SnPb4S5 in No. 166
functional: PET-OMAD-S (machine-learned potential)
cell volume per atom: 25 Å^3/atom

TiWSi2C4 in No. 156, P3m1-ordered, unlike-pair fraction 10%
functional: rSCAN
near-Fermi-level density of states (DOS, window half-width ≈ 0.4 eV): 0.284 states/eV per atom

Ni5Co4Ru in No. 156
functional: LDA
near-Fermi-level density of states (DOS, window half-width ≈ 0.2 eV): 1.338 states/eV per atom
near-EF spin polarization: -55.37 %
largest local magnetic moment (spin contribution): 1.633 μB

Zn2Sb2O7 in C2/m, +2.4% uniaxial strain along [001], other dimensions held
functional: r2SCAN50
calculated energy gap: 6.7 eV